Simulation summary

* baddeleyite (ZrO2), oxygen interstitial (O_i), charge +2, atom: Zr with 8 O at 2.05 to 2.29 Å, 2.3 Å from the defect: r2SCAN ground-state Bader charge of Zr 2.63 e, Zr Bader charge variation ΔQ with respect to the perfect lattice -0.03 e